DFT results

## Pa4OsTe3 in Im-3m
r2SCAN results
D_calc: 12.21 g/cm³
ΔE vs. competing phases: 413 meV per atom
cohesive energy of the solid: 5.40 eV atom⁻¹
Fermi-level density of states: 1.52 per eV per atom